{"compound": "4H-Si", "space_group": "P63/mmc", "method": "PBE", "average electron effective mass [m_0]": 0.31, "experiment": "Si (phase not stated): electron mass = 0.19 m_e (lowest value of the anisotropic mass)"}
{"compound": "CdSbS2Br", "space_group": "C2/m, monoclinic", "system": "ε_[100] = +1.5%, uniaxial", "method": "PBEsol", "lowest zone-centre optic mode frequency (negative when imaginary) [cm^-1]": 34.10, "one-third of the trace of the high-frequency dielectric tensor": 9.063, "long-wavelength refractive index n_∞ averaged over polarisation directions": 3.011}
{"compound": "SnGe2Si3N8", "space_group": "Pm, monoclinic", "method": "PBE", "remark": "doubtful: it includes the strain energy of another functional's geometry", "formation enthalpy [eV/atom]": -0.43}
{"compound": "Mo6PtAl", "space_group": "Pm-3", "method": "SevenNet-0 (machine-learned potential)", "lowest zone-centre optic mode frequency (negative when imaginary) [cm^-1]": 110.3}
{"compound": "NbMoO4", "space_group": "C2/m, monoclinic", "method": "r2SCAN", "a [Å]": 9.320, "b-axis length [Å]": 4.002, "lattice parameter c [Å]": 8.009, "density [g/cc]": 6.130, "mean nearest-neighbour (NN) spacing [Å]": 1.974, "lattice parameter β (conventional cell) [deg]": 113.5}
{"compound": "TiSe2", "system": "ultrathin sheet", "method": "r2SCAN+SOC", "N(E) within ~0.2 eV of E_F [states/eV per atom]": 0.176}
{"compound": "In4GaAlN6", "space_group": "Cm, monoclinic", "system": "uniaxial ε_[001] = +2%, ε_⊥ = 0", "method": "revPBE", "ΔE vs. the undeformed cell [meV per atom]": 3.909, "uniaxial stress (tension positive) [GPa]": 4.200}
{"compound": "LiC12", "space_group": "P6/mmm, hexagonal", "method": "rev-vdW-DF2", "N(E) within ~0.4 eV of E_F [states/eV per atom]": 0.126}